## InSeBr (space group P21/m)
LDA results
remark: doubtful: it includes the strain energy of another functional's geometry
formation energy from the elements: -0.77 eV atom⁻¹

## Co1 Ni6 Pd2 (space group C2/m, no. 12)
PET-OMat-S (machine-learned potential) results
formation energy from the elements: 0.03 eV atom⁻¹

## ScOF (scandium oxyfluoride) (space group Pmmn, no. 59)
LDA results
remark: doubtful: it includes the strain energy of another functional's geometry
formation energy from the elements: -4.04 eV atom⁻¹

## C1 Ga1 V3 (space group Pm-3m, no. 221)
PBEsol results
formation energy from the elements: -0.32 eV atom⁻¹

## Al3 Nb1 Ru4 (space group P4/mmm, no. 123)
PET-OMAD-S (machine-learned potential) results
formation energy from the elements: -0.66 eV atom⁻¹

## Co2B (dicobalt boride) (space group I4/mcm, no. 140)
r2SCAN results
formation energy from the elements: -0.21 eV atom⁻¹

## MgVF6 (space group R-3)
r2SCAN results
formation energy from the elements: -3.41 eV atom⁻¹

## IrNiCu2Ag3 (space group Cm)
r2SCAN results
formation energy from the elements: 0.28 eV atom⁻¹

## Fe2 Ga4 Sc1 (space group I4/mmm, no. 139)
MACE-MPA-0 (machine-learned potential) results
formation energy from the elements: -0.31 eV atom⁻¹

## Al3 Nb2 Zn1 (space group R-3m, no. 166)
HSE06 results
formation energy from the elements: -0.39 eV atom⁻¹

## Co1 Cu3 Sc4 (space group P4/mmm, no. 123)
HSE06 results
formation energy from the elements: -0.34 eV atom⁻¹

## ordered InAs0.2Sb0.8 (space group I-4, no. 82)
r2SCAN results
formation energy from the elements: -0.27 eV atom⁻¹

## Cu1 In3 Lu4 (space group P4/mmm, no. 123)
optPBE-vdW results
remark: doubtful: it includes the strain energy of another functional's geometry
formation energy from the elements: -0.35 eV atom⁻¹

## InB3N4 (space group Cm)
MACE-MPA-0 (machine-learned potential) results
formation energy from the elements: -0.76 eV atom⁻¹

## Hf3Nb4N7 (space group C2/m)
SOGGA results
formation energy from the elements: -1.59 eV atom⁻¹

## CaHfNb2O8 (space group I-4m2)
HSE06 results
formation energy from the elements: -3.04 eV atom⁻¹

## C6H14N2O10 (space group P-1, no. 2)
r2SCAN+D4 results
formation energy from the elements: -0.59 eV atom⁻¹

## Al1 Ba1 Ca2 (space group Cmcm, no. 63)
PBEsol results
formation energy from the elements: -0.09 eV atom⁻¹

## ScAgHfSe4 (space group Imma)
SCAN+rVV10 results
remark: doubtful: it includes the strain energy of another functional's geometry
formation energy from the elements: -1.34 eV atom⁻¹

## Cu1 Mn1 Ti1 (space group P4/nmm, no. 129)
r2SCAN results
formation energy from the elements: 0.20 eV atom⁻¹

## Pt3 Se6 Ta1 Te2 (space group P3m1, no. 156)
HSE06+D3(BJ) results
remark: doubtful: it includes the strain energy of another functional's geometry
formation energy from the elements: -0.48 eV atom⁻¹

## Ti3AlN (space group Pm-3m)
MACE-MPA-0 (machine-learned potential) results
formation energy from the elements: -1.03 eV atom⁻¹

## As2 Pb1 Pd7 (space group I4/mmm, no. 139)
r2SCAN+SOC results
remark: doubtful: it includes the strain energy of another functional's geometry
formation energy from the elements: -0.36 eV atom⁻¹

## Pd1 Pt7 (space group Fm-3m, no. 225)
WC results
remark: doubtful: it includes the strain energy of another functional's geometry
formation energy from the elements: -0.01 eV atom⁻¹

## Co8 Nb1 W1 (space group P4/m, no. 83)
r2SCAN results
formation energy from the elements: 0.05 eV atom⁻¹

## Mo4 Ru1 Ti5 (space group P4/mmm, no. 123)
r2SCAN+rVV10 results
formation energy from the elements: -0.18 eV atom⁻¹

## Mg3 Se2 Te1 (space group Immm, no. 71)
r2SCAN results
formation energy from the elements: -1.27 eV atom⁻¹

## Cu4 Ni3 Ru1 (space group Cmm2, no. 35)
HSE06 results
remark: doubtful
formation energy from the elements: 0.08 eV atom⁻¹

## ZrPt3Se5Te3 (space group P3m1)
SCAN+rVV10 results
remark: doubtful: it includes the strain energy of another functional's geometry
formation energy from the elements: -0.59 eV atom⁻¹

## Ge3Si (space group Pmma)
r2SCAN+rVV10 results
remark: doubtful: it includes the strain energy of another functional's geometry
formation energy from the elements: 0.01 eV atom⁻¹

## C4 Hf2 Ta1 V3 (space group P-3m1, no. 164)
HSE06 results
formation energy from the elements: -0.56 eV atom⁻¹

## SiO2 (space group I41/amd), started as I41/amd
HSE06 results
remark: doubtful: it includes the strain energy of another functional's geometry
formation energy from the elements: -2.91 eV atom⁻¹
experiment: SiO2 (phase not stated): formation enthalpy -911 kJ/mol (298 K, crystalline)